DFT results

PET-MAD-S 1.6 (machine-learned potential) predicts that Pd9Mg2Zn (space group P-3m1) has a modulus of rigidity (Hill average) of 37.82 GPa, a VRH Young's modulus of 103.6 GPa, a largest normal-mode wavenumber at the simulation cell's Brillouin-zone center of 260.7 cm⁻¹, an energy of mixing ΔE_mix (reference states: Pd3Zn and Pd3Mg, both in space group Pm-3m) of 3.547 meV atom⁻¹, a Poisson's ratio (Hill) of 0.369 and a polycrystalline longitudinal elastic wave velocity vl of 4.285 km/s.
PET-OMAD-S (machine-learned potential) gives TiTaAl2 (space group Pmmm) a modulus of rigidity (Hill average) of 68.42 GPa, a VRH Young's modulus of 174.2 GPa, a Poisson's ratio (Hill) of 0.273, a polycrystalline longitudinal elastic wave velocity vl of 5.471 km/s, a speed of sound (shear waves, polycrystal) of 3.056 km/s and an elastic Debye temperature θD of 401.8 K.
PET-OMat-S (machine-learned potential) gives Au2ZnGeTe4 (space group I-4, No. 82) a modulus of rigidity (Hill average) of 17.82 GPa, a VRH Young's modulus of 47.13 GPa, an elastic stiffness coefficient c11 of 60.42 GPa, an elastic stiffness coefficient c12 of 37.44 GPa, an elastic stiffness coefficient c13 of 36.74 GPa and an elastic stiffness coefficient c33 of 56.38 GPa.
PET-OMAD-S (machine-learned potential) predicts that CuInPbTe3Se (space group P1, No. 1) has a modulus of rigidity (Hill average) of 11.67 GPa, a VRH Young's modulus of 30.84 GPa, a Poisson's ratio (Hill) of 0.321, a polycrystalline longitudinal elastic wave velocity vl of 2.593 km/s, a speed of sound (shear waves, polycrystal) of 1.331 km/s and an elastic Debye temperature θD of 142.0 K.
DFT (PBEsol) gives otavite (cadmium carbonate) (space group R-3c, No. 167) (under an applied pressure of 4.5 GPa) a modulus of rigidity (Hill average) of 37.40 GPa, a VRH Young's modulus of 102.0 GPa, an elastic stiffness coefficient c11 of 224.5 GPa, an elastic stiffness coefficient c12 of 125.4 GPa and an elastic stiffness coefficient c13 of 101.1 GPa.
PET-MAD-S 1.6+D3(BJ) (machine-learned potential) gives cesium sodium copper oxide (CsNa2CuO2) (space group I4/mmm, No. 139) a modulus of rigidity (Hill average) of 8.51 GPa, a VRH Young's modulus of 23.91 GPa, an elastic stiffness coefficient c11 of 66.34 GPa, an elastic stiffness coefficient c12 of 30.64 GPa, an elastic stiffness coefficient c13 of 32.18 GPa and an elastic stiffness coefficient c33 of 56.60 GPa.
DFT (PBEsol) predicts that In3Ga3Sb5As (space group P3m1, No. 156) has a modulus of rigidity (Hill average) of 24.49 GPa, a VRH Young's modulus of 62.84 GPa, an elastic stiffness coefficient c11 of 83.83 GPa, an elastic stiffness coefficient c12 of 31.72 GPa, an elastic stiffness coefficient c13 of 27.77 GPa and an elastic stiffness coefficient c33 of 92.05 GPa.
PET-OMAD-S (machine-learned potential) gives ScMo5 (space group Cmmm) a modulus of rigidity (Hill average) of 78.42 GPa, a VRH Young's modulus of 208.5 GPa, a Poisson's ratio (Hill) of 0.329, a polycrystalline longitudinal elastic wave velocity vl of 5.784 km/s, a speed of sound (shear waves, polycrystal) of 2.919 km/s and an elastic Debye temperature θD of 388.5 K.
EAM (force field) predicts that Ta4Pt3 intermetallic (space group P6/mmm, No. 191) has a modulus of rigidity (Hill average) of 48.91 GPa, a VRH Young's modulus of 134.7 GPa, an elastic stiffness coefficient c11 of 264.0 GPa, an elastic stiffness coefficient c12 of 148.6 GPa, an elastic stiffness coefficient c13 of 133.8 GPa and an elastic stiffness coefficient c33 of 284.2 GPa.
PET-OMAD-S (machine-learned potential) gives CsKAuBi intermetallic (space group Ama2, No. 40) a modulus of rigidity (Hill average) of 5.49 GPa, a VRH Young's modulus of 14.62 GPa, a largest normal-mode wavenumber at the simulation cell's Brillouin-zone center of 151.9 cm⁻¹, an energy of mixing ΔE_mix (reference states: Cs2AuBi and K2AuBi, both in space group Cmcm) of 11.89 meV atom⁻¹, a Poisson's ratio (Hill) of 0.331 and a polycrystalline longitudinal elastic wave velocity vl of 1.866 km/s.
PET-OMAD-S (machine-learned potential) gives Ga2AlBAs4 (space group I-42m, No. 121) a modulus of rigidity (Hill average) of 47.14 GPa, a VRH Young's modulus of 117.5 GPa, an elastic stiffness coefficient c11 of 122.4 GPa, an elastic stiffness coefficient c12 of 57.05 GPa, an elastic stiffness coefficient c13 of 54.98 GPa and an elastic stiffness coefficient c33 of 115.7 GPa.
SevenNet-l3i5+D3(BJ) (machine-learned potential) predicts that AlGaO2Cl2 (space group Pmm2, No. 25) has a modulus of rigidity (Hill average) of 28.88 GPa, a VRH Young's modulus of 70.71 GPa and a Poisson's ratio (Hill) of 0.224.
DFT (PBEsol) predicts that calcium strontium tungsten oxide (Ca2SrWO6) (space group C2/m, No. 12) has a modulus of rigidity (Hill average) of 43.12 GPa, a VRH Young's modulus of 114.9 GPa, a Poisson's ratio (Hill) of 0.332, a polycrystalline longitudinal elastic wave velocity vl of 5.652 km/s and a speed of sound (shear waves, polycrystal) of 2.834 km/s.
Stillinger-Weber (force field) predicts that Cd5ZnS4Te2 (space group Cm, No. 8) has a modulus of rigidity (Hill average) of 33.24 GPa, a VRH Young's modulus of 84.02 GPa, a largest normal-mode wavenumber at the simulation cell's Brillouin-zone center of 406.6 cm⁻¹, a Poisson's ratio (Hill) of 0.264, a polycrystalline longitudinal elastic wave velocity vl of 4.457 km/s and a speed of sound (shear waves, polycrystal) of 2.524 km/s.
MACE-MPA-0 (machine-learned potential) predicts that HfMgB4 (space group P6/mmm) (1 + 1 superlattice) has a modulus of rigidity (Hill average) of 121.0 GPa, a VRH Young's modulus of 288.3 GPa, an elastic stiffness coefficient c11 of 442.1 GPa, an elastic stiffness coefficient c12 of 48.48 GPa, an elastic stiffness coefficient c13 of 48.50 GPa and an elastic stiffness coefficient c33 of 263.2 GPa.
DFT (PBEsol) gives SrCa2NSb (space group P4/mmm) a modulus of rigidity (Hill average) of 48.23 GPa, a VRH Young's modulus of 113.2 GPa, an elastic stiffness coefficient c11 of 124.3 GPa, an elastic stiffness coefficient c12 of 33.25 GPa and an elastic stiffness coefficient c13 of 19.89 GPa.
PET-OMat-S (machine-learned potential) predicts that SrScZn4 intermetallic (space group Pmmm, No. 47) has a modulus of rigidity (Hill average) of 26.26 GPa, a VRH Young's modulus of 66.64 GPa, a Poisson's ratio (Hill) of 0.269, a polycrystalline longitudinal elastic wave velocity vl of 3.972 km/s, a speed of sound (shear waves, polycrystal) of 2.233 km/s and an elastic Debye temperature θD of 269.3 K.
SevenNet-0 (machine-learned potential) gives Mg2Zn3S4Te (space group R3m, No. 160) a modulus of rigidity (Hill average) of 9.13 GPa, a VRH Young's modulus of 25.98 GPa, an elastic stiffness coefficient c11 of 83.47 GPa, an elastic stiffness coefficient c12 of 46.55 GPa, an elastic stiffness coefficient c13 of 35.89 GPa and an elastic stiffness coefficient c33 of 101.8 GPa.
MACE-MPA-0 (machine-learned potential) predicts that Pd2Si (palladium silicide) (space group Fm-3m, No. 225) has a modulus of rigidity (Hill average) of 44.52 GPa, a VRH Young's modulus of 120.5 GPa, a relative total energy (P-62m phase taken as zero) of 56.77 meV atom⁻¹, a Poisson's ratio (Hill) of 0.354, a polycrystalline longitudinal elastic wave velocity vl of 4.812 km/s and a speed of sound (shear waves, polycrystal) of 2.289 km/s.
SevenNet-l3i5 (machine-learned potential) predicts that SrB2O4 (strontium metaborate) (space group Cccm, No. 66) has a modulus of rigidity (Hill average) of 51.29 GPa, a VRH Young's modulus of 128.9 GPa, a Poisson's ratio (Hill) of 0.257, a polycrystalline longitudinal elastic wave velocity vl of 6.500 km/s, a speed of sound (shear waves, polycrystal) of 3.719 km/s and an elastic Debye temperature θD of 551.8 K.
MACE-MPA-0 (machine-learned potential) predicts that WRu3 intermetallic (space group I4/mmm, No. 139) has a modulus of rigidity (Hill average) of 154.1 GPa, a VRH Young's modulus of 397.9 GPa, an elastic stiffness coefficient c11 of 465.3 GPa, an elastic stiffness coefficient c12 of 240.2 GPa, an elastic stiffness coefficient c13 of 245.9 GPa and an elastic stiffness coefficient c33 of 468.7 GPa.
PET-OMat-S (machine-learned potential) predicts that RbKCa2P2 (space group P4mm) has a modulus of rigidity (Hill average) of 10.30 GPa, a VRH Young's modulus of 26.92 GPa, an elastic stiffness coefficient c11 of 46.92 GPa, an elastic stiffness coefficient c12 of 5.52 GPa, an elastic stiffness coefficient c13 of 16.49 GPa and an elastic stiffness coefficient c33 of 38.55 GPa.
DFT (PBEsol) gives SrV2O6 (strontium metavanadate) (space group C2/m, No. 12) a modulus of rigidity (Hill average) of 19.61 GPa, a VRH Young's modulus of 48.67 GPa, a Poisson's ratio (Hill) of 0.241, a polycrystalline longitudinal elastic wave velocity vl of 4.225 km/s and a speed of sound (shear waves, polycrystal) of 2.469 km/s.
DFT (PBEsol) gives Ge5SSe2Te2 (space group Cm, No. 8) a modulus of rigidity (Hill average) of 31.92 GPa, a VRH Young's modulus of 77.75 GPa, a Poisson's ratio (Hill) of 0.218, a polycrystalline longitudinal elastic wave velocity vl of 3.905 km/s and a speed of sound (shear waves, polycrystal) of 2.345 km/s.